Compound & Symmetry & Case & Functional & Remark & Work function [eV] \\
\hline
Mo$_{3}$S$_{2}$Se$_{4}$ & - & As$_\text{S}$ defect (site 2 of 2) in a sheet, with 25% arsenic & HSE & doubtful & 5.55 \\
Ti$_{3}$RhZn$_{2}$ (110) & P4mm & d$_{slab}$ = 4.4 Å & r²SCAN+D3(BJ) & - & 4.46 \\
Mn2Ga2Sn & P-3m1 & (0001) surface, 14.9 Å film & optPBE-vdW & - & 4.58 \\
Ta2RuNiSi2 & R3m & (11-20) surface, 10.2 Å film & optB86b-vdW & - & 4.52 \\
Ti$_{3}$FeIr$_{2}$ (110) & P4/mmm & d$_{slab}$ = 10.3 Å & HSE & - & 4.59 \\
Hf$_{6}$CuTe$_{2}$ (10$\bar{1}$0) & P$\bar{6}$2m & d$_{slab}$ = 13.0 Å & GGA-PBEsol & - & 3.77 \\
WSnS$_{2}$Se$_{2}$ & Cm & two-dimensional structure, 2-layer & DFT-LDA & doubtful & 5.91 \\
VNi (101) & P4/nmm & d$_{slab}$ = 10.3 Å & WC & - & 4.41 \\
OsAl & - & film with its surfaces parallel to the (110) planes, ca. 11 Å thick, outermost osmium exchanged for ruthenium & PBEsol+SOC & - & 4.81 \\
CoPt$_{3}$ & - & film with its surfaces parallel to the (111) planes, ca. 11 Å thick, outermost cobalt exchanged for titanium & HSE & - & 5.29 \\
Zr$_{2}$AgIn (110) & P4/mmm & d$_{slab}$ = 8.8 Å & HLE17 & - & 4.18 \\
Ta$_{4}$MoVC$_{6}$ (100) & C2/m & d$_{slab}$ = 9.3 Å & HSE & - & 4.00 \\